Simulation summary

## copper (Cu) (Fm-3m), Mn-Cl pair (Mn on Cu's site and Cl on Cu's site), 108 atoms in the defect-free supercell
RPBE on rescaled r2SCAN geometries results
remark: the same calculation in r2SCAN missed its lab check on indium's pairs in Cu and Ag
binding energy of the lowest-energy configuration found (positive = attractive): 0.069 eV

## elemental ruthenium (Ru) (P63/mmc), Cu-S pair (Cu on Ru's site and S on Ru's site), separated by 3.42 Å, their lattice sites by 3.79 Å, 4 host atoms adjacent to both, 96-site supercell
r2SCAN results
remark: this method missed its lab check on indium's pairs in Cu and Ag
binding energy Eb (positive values indicate an attractive interaction): 0.081 eV

## molybdenum (Mo) (Im-3m), B-H pair (interstitial B and interstitial H), separated by 3.10 Å, 1 host atom adjacent to both, 6 Mo around B, 4 Mo around H, 108-site supercell
r2SCAN results
remark: not checked against measurements
binding energy Eb (positive values indicate an attractive interaction): -0.020 eV